{"compound": "ionization equilibrium [Fe(C3H3O4)(H2O)5]⁺ ⇌ H⁺ + [Fe(C3H2O4)(H2O)4] + H2O in aqueous media", "system": "ligand, in any protonation state: malonate", "method": "LC-ωPBE-D3(BJ)/SMD//B3LYP-D4 with no outer waters and a literature proton hydration energy", "remark": "the same calculation in ωB97M-V/SMD missed its lab check; the method's mean absolute error on like measurements is 4.1 log units", "acid dissociation exponent at 25 °C": 1.8}
{"compound": "[Cu(CH2N5)2(H2O)3] = [Cu(CH2N5)2(OH)(H2O)2]⁻ + H⁺ in aqueous solution", "system": "ligand, in any protonation state: 5-aminotetrazolate", "method": "r2SCAN-D4/SMD//B3LYP-D4 with no outer waters and a literature proton hydration energy", "remark": "the same calculation in ωB97M-V/SMD missed its lab check; the method's mean absolute error on like measurements is 4.0 log units", "acid dissociation exponent at 25 °C": 6.8}
{"compound": "acid dissociation [Sn(CH3N5)(OH)(H2O)2]⁺ ⇌ [Sn(CH2N5)(OH)(H2O)2] + H⁺ in water", "system": "ligand, in any protonation state: 5-aminotetrazolate", "method": "ωB97M-V/C-PCM//B3LYP-D4 with no outer waters and a literature proton hydration energy", "remark": "the same calculation in ωB97M-V/SMD missed its lab check", "acid dissociation exponent at 25 °C": 2.7}
{"compound": "[Ce(C10H13N2O8)(H2O)2] = [Ce(C10H12N2O8)(H2O)2]⁻ + H⁺ in aqueous solution", "system": "ligand, in any protonation state: ethylenediaminetetraacetate", "method": "PBE0-D3(BJ)/SMD//B3LYP-D4 with no outer waters and a literature proton hydration energy", "remark": "the same calculation in ωB97M-V/SMD missed its lab check; the method's mean absolute error on like measurements is 4.1 log units", "acid dissociation exponent at 25 °C": 2.7}
{"compound": "acid dissociation [Mn(C2H7O7P2)(H2O)4]⁺ ⇌ [Mn(C2H6O7P2)(H2O)4] + H⁺ in water", "system": "ligand, in any protonation state: 1-hydroxyethane-1,1-diphosphonate", "method": "ωB97M-V/SMD//B3LYP-D4 with 12 explicit outer waters", "remark": "this method missed its lab check; the method's mean absolute error on like measurements is 1.6 log units; a species often fell apart among outer waters", "acid dissociation exponent at 25 °C": 0.2, "standard Gibbs energy of reaction (ΔrG°) at 25 °C [kJ/mol]": 0.9}
{"compound": "ionization equilibrium Pb(C6H6O7)(H2O)5 ⇄ H⁺ + Pb(C6H5O7)(H2O)2⁻ + 3 H2O in aqueous medium", "system": "ligand, in any protonation state: citrate", "method": "ωB97M-V/SMD//B3LYP-D4 with no outer waters and a literature proton hydration energy", "remark": "this method missed its lab check; the method's mean absolute error on like measurements is 4.1 log units", "acid dissociation exponent at 25 °C": -2.0, "standard Gibbs energy of reaction (ΔrG°) at 25 °C [kJ/mol]": -11.3}
{"compound": "loss of H⁺ from [Au(NO3)(H2O)3]²⁺ to form [Au(NO3)(OH)(H2O)2]⁺ in aqueous solution", "system": "ligand, in any protonation state: nitrate", "method": "LC-ωPBE-D3(BJ)/SMD//B3LYP-D4 with no outer waters and a literature proton hydration energy", "remark": "the same calculation in ωB97M-V/SMD missed its lab check; the method's mean absolute error on like measurements is 4.1 log units", "acid dissociation exponent at 25 °C": -13.6}
{"compound": "H⁺ release from [Sn(C2H9N2)(OH)(H2O)2]²⁺ yielding [Sn(C2H8N2)(OH)]⁺ + 2 H2O in water", "system": "ligand, in any protonation state: ethylenediamine", "method": "ωB97M-V/SMD//B3LYP-D4 with 12 explicit outer waters", "remark": "this method missed its lab check; the method's mean absolute error on like measurements is 1.6 log units", "acid dissociation exponent at 25 °C": 5.2, "standard Gibbs energy of reaction (ΔrG°) at 25 °C [kJ/mol]": 29.9}
{"compound": "the aqueous equilibrium [Ga(C3H4N2)2(H2O)4]³⁺ ⇌ [Ga(C3H4N2)2(OH)(H2O)3]²⁺ + H⁺", "system": "ligand, in any protonation state: imidazole", "method": "ωB97M-V/SMD//B3LYP-D4 with no outer waters and a literature proton hydration energy", "remark": "this method missed its lab check; the method's mean absolute error on like measurements is 4.1 log units", "acid dissociation exponent at 25 °C": -3.5, "standard Gibbs energy of reaction (ΔrG°) at 25 °C [kJ/mol]": -19.9}
{"compound": "loss of H⁺ from [Co(HSO4)(H2O)5]²⁺ to form [Co(SO4)(H2O)5]⁺ in aqueous solution", "system": "ligand, in any protonation state: sulfate", "method": "ωB97M-V/SMD//B3LYP-D4 with 12 explicit outer waters", "remark": "this method missed its lab check; the method's mean absolute error on like measurements is 1.6 log units", "acid dissociation exponent at 25 °C": -7.3, "standard Gibbs energy of reaction (ΔrG°) at 25 °C [kJ/mol]": -41.7}
{"compound": "aqueous equilibrium [As(C2H4NO2)(OH)5]⁻ ⇌ [AsO3(C2H4NO2)]²⁻ + 2 H2O + H⁺", "system": "ligand, in any protonation state: glycinate", "method": "DLPNO-CCSD(T)/CBS//B3LYP-D4 plus ωB97M-V/SMD solvation with no outer waters and a literature proton hydration energy", "remark": "the same calculation in ωB97M-V/SMD missed its lab check; the method's mean absolute error on like measurements is 4.4 log units", "acid dissociation exponent at 25 °C": 3.1}
{"compound": "the aqueous equilibrium [B(C6H6O7)(OH)(H2O)] ⇌ [B(C6H5O7)(OH)]⁻ + H2O + H⁺", "system": "ligand, in any protonation state: citrate", "method": "PBE0-D3(BJ)/SMD//B3LYP-D4 with 12 explicit outer waters", "remark": "the same calculation in ωB97M-V/SMD missed its lab check; the method's mean absolute error on like measurements is 2.2 log units", "acid dissociation exponent at 25 °C": 2.0}
{"compound": "aqueous equilibrium [Cd(C6H6O7)(H2O)3] + 2 H2O ⇌ [Cd(C6H5O7)(H2O)5]⁻ + H⁺", "system": "ligand, in any protonation state: citrate", "method": "LC-ωPBE-D3(BJ)/SMD//B3LYP-D4 with no outer waters and a literature proton hydration energy", "remark": "the same calculation in ωB97M-V/SMD missed its lab check; the method's mean absolute error on like measurements is 4.1 log units", "acid dissociation exponent at 25 °C": 10.7}
{"compound": "aqueous-phase deprotonation [La(NH2OH)(H2O)7]³⁺ → [La(NH2OH)(OH)(H2O)6]²⁺ + H⁺", "system": "ligand, in any protonation state: hydroxylamine", "method": "ωB97M-V/SMD//B3LYP-D4 with no outer waters and a literature proton hydration energy", "remark": "this method missed its lab check; the method's mean absolute error on like measurements is 4.1 log units", "acid dissociation exponent at 25 °C": 7.1, "standard Gibbs energy of reaction (ΔrG°) at 25 °C [kJ/mol]": 40.5}
{"compound": "the aqueous equilibrium [Ce(HO2)2(H2O)5]²⁺ ⇌ [Ce(HO2)(O2)(H2O)5]⁺ + H⁺", "system": "ligand, in any protonation state: peroxide", "method": "ωB97M-V/SMD//B3LYP-D4 with no outer waters and a literature proton hydration energy", "remark": "this method missed its lab check; the method's mean absolute error on like measurements is 4.1 log units", "acid dissociation exponent at 25 °C": -3.0, "standard Gibbs energy of reaction (ΔrG°) at 25 °C [kJ/mol]": -17.3}
{"compound": "the aqueous equilibrium [TeO(C2H4NO2)(OH)4]⁻ ⇌ [TeO2(C2H4NO2)(OH)3]²⁻ + H⁺", "system": "ligand, in any protonation state: glycinate", "method": "PBE0-D3(BJ)/SMD//B3LYP-D4 with 12 explicit outer waters", "remark": "the same calculation in ωB97M-V/SMD missed its lab check; the method's mean absolute error on like measurements is 2.2 log units", "acid dissociation exponent at 25 °C": 7.9}